First-principles data

r2SCAN+rVV10 with HSE06 band edges gives a cubic ErAuSn(110)/cubic Si(110) heterostructure (remark: 4f levels left out) a valence band discontinuity ΔE_v (positive if higher in ErAuSn) of 0.469 eV and a conduction band discontinuity ΔE_c (positive if higher in ErAuSn) of -0.620 eV.

r2SCAN+rVV10 with HSE06 band edges predicts that a PbFCl-type NdOCl(001)/cubic Si(110) heterostructure, fit 2 (remark: 4f levels left out) has a valence band discontinuity ΔE_v (positive if higher in NdOCl) of -2.68 eV and a conduction band discontinuity ΔE_c (positive if higher in NdOCl) of 2.15 eV.

r²SCAN gives the BaGe₆/Si(001) interface an interface energy E_int of 0.389 J/m^2.

r2SCAN+rVV10 predicts that monoclinic Ga₂O₃(100) covered by orthorhombic CuTe(001) (remark: this method failed a lab check: work of separation) has a work of separation per unit area of 0.386 J/m^2.

r²SCAN gives CoPt on top of HfSiO₄ (remark: a learned potential made the glass) a workfunction of the detached gate metal of 4.81 eV and a work per unit area to separate the interface without relaxation of 0.898 J/m^2.

r2SCAN+rVV10 gives the MoSi₂(110)/ML PdSe₂ contact (remark: the sheet didn't stay whole) an energy per unit area to separate the interface into unrelaxed slabs of 2.12 J/m^2, an equilibrium interlayer distance d_eq of 2.59 Å, a contact work function of 4.17 eV and a vacuum level shift on adding the 2D layer of 0.780 eV.

r2SCAN with HSE06 band edges predicts that CdW on amorphous Al2O3 (remark: a learned potential made the glass; doubtful) has a p-type Schottky barrier height of 4.44 eV.

r2SCAN+rVV10 predicts that the SrF₂(111)–In(101) interface has an interlayer distance at the interface of 2.87 Å.